- cobalt impurity at the (10-11)[1-210] symmetric tilt boundary in hexagonal close-packed ruthenium, X_Ru substitutional at the GB, distance to GB plane 2.3 Å, one X atom per 0.66 nm²: r²SCAN (remark: this method missed its lab check) E_seg relative to a substitutional site in bulk Ru (negative if bound) -0.08 eV